Within r2SCAN, Ru at the Cu(111)/TiN(111) coincidence interface with N-terminated TiN (most stable site, one solute atom per 0.66 nm², matched at 4:3 surface cells, rotated by 30°, TiN strained by -2.4% and -2.4%) (remark: an idealized interface, with no sites tried inside the TiN; the two sides sheared, so it depends on the coverage) is found to have a nearest N neighbour distance from the Ru solute of 2.05 Å, a nearest Cu neighbour distance from the Ru solute of 2.54 Å, a nearest Ti neighbour distance from the Ru solute of 2.73 Å, a net atomic charge of the Ru solute (Bader) of 0.39 e, a Hirshfeld magnetic moment on the Ru solute atom of 0.00 μB and a Voronoi volume of the Ru solute of 11.1 Å3.
Within r2SCAN+rVV10 on rescaled r2SCAN geometries, an O_i center in NiAl (nickel monoaluminide) (Pm-3m, #221) (another low site, O next to 3 Al and 2 Ni, 1.47 Å from the nearest ideal Ni site) (remark: not checked against measurements) is found to have a ZPE-uncorrected site energy measured from the r2SCAN-preferred oxygen site (coordination of 2 Al and 2 Ni) of 0.05 eV.
Within r2SCAN with semicore states, an O atom (bonded to 1 In, 1 Ga and 2 Zn at 1.94 to 2.24 Å) in amorphous phase of In-Ga-Zn-O with 3:1:2 cation stoichiometry (defect-free, quenched sample 1) (remark: such values missed their lab check; a learned potential made the glass) is found to have an oxygen-17 quadrupolar coupling C_Q of 2.92 MHz.
Within PBEsol on r2SCAN+rVV10 geometries, a w-Al0.67Sc0.33N(0001) capacitor (Al(111) electrodes, shorted, V = 0) (8 cation planes thick, ordered alloy with zigzag chains of the rarer cation, fcc Al strained to fit the film, abrupt single-domain model, with 1 N removed and 1 O added for each outermost cation at its top interface) (remark: not checked against measurements; an electrode reconstructed) is found to have a [E(P↑) − E(P↓)]/A of 0.24 J m⁻².